We ran GGA-PBE on Ge2 O6 Ti1 Zr1 (space group No. 38) and found that its density ρ is 4.569 g cm⁻³, its mean NN distance is 1.942 Å, its unit-cell parameter a is 3.883 Å, its b-axis length is 7.861 Å, its lattice parameter c is 9.058 Å and its mean Ge-site bond distance (CN = 8) is 2.606 Å.
When Hf1 Nb1 S8 Zr2 (space group No. 25) is calculated with GGA-PBEsol, the density ρ is 5.072 g cm⁻³, the mean NN distance is 2.511 Å, the unit-cell parameter a is 4.321 Å, the b-axis length is 4.321 Å, the lattice parameter c is 12.46 Å and the mean radius of the first coordination shell around the sulfur site is 2.763 Å.
When Ag1 Br2 H1 Mg1 (space group No. 10) is calculated with GGA-PBEsol, the density ρ is 4.760 g cm⁻³, the mean NN distance is 2.385 Å, the unit-cell parameter a is 3.669 Å, the b-axis length is 3.815 Å, the lattice parameter c is 7.502 Å and the ∠(a, c) of the conventional cell is 103.3 °.
When PtSi (space group P63mc) is calculated with r²SCAN, the density ρ is 9.605 g cm⁻³, the mean NN distance is 2.327 Å, the unit-cell parameter a is 3.611 Å, the lattice parameter c is 6.832 Å and the shortest interatomic distance involving Pt is 2.327 Å. As measured, PtSi (MnP type, Pnma) has a density of 12.394 g/cm³ (X-ray density).
When ordered Ga0.75Al0.25Bi (space group No. 160) is calculated with GGA-PBEsol, the density ρ is 6.994 g cm⁻³, the mean NN distance is 2.742 Å, the unit-cell parameter a is 4.484 Å, the lattice parameter c is 43.86 Å and the mean Bi-site bond distance (CN = 4) is 2.744 Å.
We ran GGA-PBE on HfTi3O8 (space group C222) and found that its density ρ is 5.059 g cm⁻³, its mean NN distance is 1.954 Å, its unit-cell parameter a is 5.441 Å, its b-axis length is 9.970 Å, its lattice parameter c is 5.447 Å and its mean Hf-site bond distance (CN = 6) is 2.068 Å.
When cobalt monoaluminide (space group No. 166) is calculated with GGA-PBEsol, the density ρ is 5.962 g cm⁻³, the mean NN distance is 2.468 Å, the unit-cell parameter a is 2.680 Å, the lattice parameter c is 11.54 Å and the shortest interatomic distance involving Co is 2.468 Å. Experimentally, CoAl (Pm-3m) has a density of 6.04 g/cm³ (given as specific gravity).
When Ir1 Mo1 Ni2 Si4 (space group No. 6) is calculated with GGA-PBEsol, the density ρ is 8.264 g cm⁻³, the mean NN distance is 2.378 Å, the unit-cell parameter a is 5.718 Å, the b-axis length is 2.870 Å, the lattice parameter c is 6.342 Å and the ∠(a, c) of the conventional cell is 90.77 °.
We ran GGA-PBEsol on Hf5 Nb1 (space group No. 25) and found that its density ρ is 13.16 g cm⁻³, its mean NN distance is 2.869 Å, its unit-cell parameter a is 3.026 Å, its b-axis length is 4.867 Å, its lattice parameter c is 8.445 Å and its mean radius of the first coordination shell around the hafnium site is 3.112 Å.
When Mo1 Se4 Sn1 (space group No. 10) is calculated with r2SCAN+rVV10, the density ρ is 6.175 g cm⁻³, the mean NN distance is 2.572 Å, the unit-cell parameter a is 5.853 Å, the b-axis length is 3.594 Å, the lattice parameter c is 6.788 Å and the ∠(a, c) of the conventional cell is 92.08 °.
When Cu1 In4 (space group No. 68) is calculated with GGA-PBE, the density ρ is 7.173 g cm⁻³, the mean NN distance is 2.781 Å, the unit-cell parameter a is 6.282 Å, the b-axis length is 12.14 Å, the lattice parameter c is 6.349 Å and the mean Cu-site bond distance (CN = 8) is 2.783 Å.
When AlB2-type magnesium diboride (space group No. 191) is calculated with GGA-PBEsol, the density ρ is 2.682 g cm⁻³, the mean NN distance is 2.008 Å, the unit-cell parameter a is 3.063 Å, the lattice parameter c is 3.500 Å and the mean Mg-site bond distance (CN = 12) is 2.488 Å. Experimentally, it has a density of 2.63 g/cm³ (hexagonal, theoretical density from lattice) and a = 3.08, c = 3.52 Å.
When iron tribromide (space group No. 148) is calculated with rev-vdW-DF2 (remark: not the ground state), the density ρ is 4.546 g cm⁻³, the mean NN distance is 2.546 Å, the unit-cell parameter a is 6.387 Å, the lattice parameter c is 18.33 Å and the mean Fe-site bond distance (CN = 6) is 2.547 Å. As measured, FeBr3 (R-3) has a density of 4.5 g/cm³ (hexagonal) and a = 6.42, c = 18.4 Å (α-TiCl3 type, X-ray diffraction).
We ran GGA-PBE on LiPbTiH6 (space group P42/mmc) and found that its density ρ is 4.286 g cm⁻³, its mean NN distance is 1.910 Å, its unit-cell parameter a is 5.345 Å and its lattice parameter c is 7.271 Å.
We ran GGA-PBE on N5 Sc4 Y1 (space group No. 12) and found that its density ρ is 4.626 g cm⁻³, its mean NN distance is 2.236 Å, its unit-cell parameter a is 10.78 Å, its b-axis length is 3.250 Å, its lattice parameter c is 7.974 Å and its ∠(a, c) of the conventional cell is 119.5 °.
When C3 Nb2 Zr1 (space group No. 164) is calculated with GGA-PBEsol, the density ρ is 7.518 g cm⁻³, the mean NN distance is 2.247 Å, the unit-cell parameter a is 3.195 Å, the lattice parameter c is 7.825 Å and the mean Nb-site bond distance (CN = 6) is 2.236 Å.